Calculated properties

formula & system & method & remark & result \\
\hline
Si2H6 on F-precovered Ir(211) (12.8 F/nm²) & cell cross-section 1.09 nm^2 & rev-vdW-DF2 & the layer rearranges into a higher form than its reference, and a lower one may exist; a pose with a barely broken bond is lower; an adsorbed state may be short-lived; it may split as it lands & d(Si_ads–Ir_surf), shortest 2.78 Å; d(H_ads–Ir_surf), shortest 1.66 Å; length of the longest Si-H bond within the adsorbed species 1.68 Å; adsorbate Si–Si bond length 2.34 Å \\
Sb-substituted ZnTe (F-43m, 3.12% Sb occupancy on the Te site, 5.6×10²⁰ cm⁻³) & periodically arranged neutral impurities, cell dimensions from r2SCAN+rVV10 for the undoped crystal, no spin-orbit interaction & r²SCAN & not checked against measurements & valence band maximum relative to the Fermi level 0.137 eV; E_C − E_F 1.910 eV \\
Ga on Si's site near the interface of amorphous SiO2 on amorphous InGaZnO4 & 5.7 Å into the amorphous SiO2 from interface 2, at a site bonded to 4 O, Fermi level at the VBM of amorphous InGaZnO4, against α-Ga and Si & r²SCAN & one site in one model; not checked against measurements & ΔE_f, charge state +1 5.58 eV; ΔE_f, charge state 0 5.90 eV; ΔE_f, charge state -1 6.12 eV \\
gas-phase ligand exchange SiHCl3 + Si(CH3)3(N(CH3)2) → SiHCl2N(CH3)2 + SiCl(CH3)3 & - & ωB97M-V//ωB97X-D3(BJ) & not checked against measurements; part of the path wasn't followed, so the barrier may be higher & ΔH‡ (298 K, singlet path, vs. separated reactants) 82.6 kJ mol⁻¹ \\
Pt(CH3)2(cod) adsorbed on Pt(111) & cod: 1,5-cyclooctadiene & r2SCAN+rVV10//rev-vdW-DF2 & the same calculation in rev-vdW-DF2 missed its lab check & E_ads (negative if bound) -2.68 eV; formation energy E_f with respect to solid platinum and gaseous CH4 and H2 8.36 eV \\
Mg-substituted wurtzite ZnS (4.17% cation-site substitution) & zero stress, single Zn46Mg2S48 SQS, lowest-energy unconstrained switching path found, 48 f.u. reversed & HSE06 on r2SCAN+rVV10 geometries & - & computed E_gap (at the transition state) 3.50 eV \\
β-Si3N4(0001) with 6.0 NH2/nm² and 6.0 NH/nm² & band of the antisymmetric N-H stretch of hydrogen-bonded NH2 bonded to Hf and Si (one mode per cell) at the reacting site before the step N-H* + N-HfCl3* → (N)2HfCl2* + HCl (earlier: HfCl4 binds at N-H and loses Cl as HCl), supercell cross-section 1.5 nm² & r2SCAN+rVV10 & - & mean bond length ⟨r⟩ of the stretching bonds 1.019 Å; longitudinal Cartesian force constant between the bonded atoms 38.7 eV/Å²; hydrogen-bonded H···N separation 2.11 Å \\
bare Rh(111) substrate & ordered monolayer of the thiol C12H23F3S (R-SH → RS* + ½ H2, R = 12,12,12-trifluorododecyl), surface density 3.22 molecules per nm², 1 in each cell & r2SCAN+rVV10 on rev-vdW-DF2 geometries & this kind of calculation missed its lab check; such changes were mostly too negative & work function shift ΔΦ on coating -0.21 eV \\
Si–C bond scission in Si(OH)3-CH3, a molecular model of low-k organosilicate glass, via acidic hydrolysis with H3O⁺ in water & 6 extra explicit H2O, [etchant] = 1 M, dissociative mechanism & LC-ωPBE-D3(BJ)/SMD//B3LYP-D4 & this method missed its lab check; no saddle was found, so a constrained structure stands in for it; probably too high, as the hydronium must stay beside the bond & relative Gibbs energy of transition state 3 (Si-O formation and 3 H transfers, separated reactants = 0, 25 °C) 151.2 kJ mol⁻¹ \\
bare Si0.5Ge0.5(100), with buckled dimers (p(2×2)) & one impact of a neutral 50 eV Ar atom, incident along the normal, aimed at a point 0.1 Å from the highest atom, which is Ge, on a line that passes 0.09 Å from Ge at the top and 1.84 Å from Ge 1.7 Å below the top, slab at 0 K, depths below the host's highest atom, negative above it & r2SCAN molecular dynamics & one trajectory, not a mean & projectile d_NN (t = 33.7 fs) 3.05 Å; projectile d_NN (t = 47.3 fs) 4.13 Å \\
gaseous Si(SiCl3)Cl2 & name: dichloro(trichlorosilyl)silicon & G0W0@ωB97X-D3(BJ)//ωB97X-D3(BJ) & not checked against measurements & E_B of occupied level 1 (numbered from the HOMO, degenerate levels grouped) 8.9 eV; E_B of occupied level 2 (numbered from the HOMO, degenerate levels grouped) 11.1 eV; E_B of occupied level 3 (numbered from the HOMO, degenerate levels grouped) 11.5 eV; E_B of occupied level 4 (numbered from the HOMO, degenerate levels grouped) 12.1 eV; E_B of occupied level 5 (numbered from the HOMO, degenerate levels grouped) 12.4 eV; E_B of occupied level 6 (numbered from the HOMO, degenerate levels grouped) 12.7 eV \\
SiOₓ (amorphous, x = 1.5, cell formula Si44O66) & one He atom, at rest in the lowest-energy site of one cell, centered 3.01 Å from the nearest atom of the pristine glass, shortest contact He–O 3.02 Å & r2SCAN+rVV10 & the glass is a bond-switching model & harmonic vibrational frequency of the guest's highest mode with the glass atoms frozen 110 cm^-1 \\
gas-phase dissociation S(OEt)2 → S(OEt) + OEt & - & B2GP-PLYP-D3(BJ)//ωB97X-D3(BJ) & not checked against measurements; a structure keeps a stray imaginary mode & BDE(0 K) 2.64 eV \\
Al(C2H5)I2 adsorbed on Al/Cu-terminated θ-CuAl2(101) & - & RPBE//rev-vdW-DF2 & the same calculation in rev-vdW-DF2 missed its lab check on binding energies; some starts fell apart, so it may be short-lived & Gibbs free energy change on adsorption (harmonic) at 200 °C and 10 Pa 0.59 eV; Gibbs free energy change on adsorption (harmonic) at 300 °C and 10 Pa 0.86 eV; Gibbs free energy change on adsorption (harmonic) at 400 °C and 10 Pa 1.13 eV \\
amorphous HfO2 with a surface OH density of 6.7 nm⁻² & band of the O-H stretch of hydrogen-bonded OH bonded to two Hf (one mode per cell) at the reacting site before the step O-H* + O-HfCl3* → (O)2HfCl2* + HCl (earlier: HfCl4 binds at O-H and loses Cl as HCl), supercell cross-section 1.2 nm² & GGA-PBEsol & one small patch, and a learned potential made the glass & mean bond length ⟨r⟩ of the stretching bonds 1.057 Å \\
CH2CH2I on F-precovered Ru(0001) (11.8 F/nm²) & cell cross-section 1.02 nm^2 & rev-vdW-DF2 & - & d(C_ads–Ru_surf), shortest 2.17 Å; d(I_ads–Ru_surf), shortest 2.70 Å; length of the longest C-H bond within the adsorbed species 1.10 Å; adsorbate C–C bond length 1.49 Å; intra-adsorbate C–I bond length 2.18 Å \\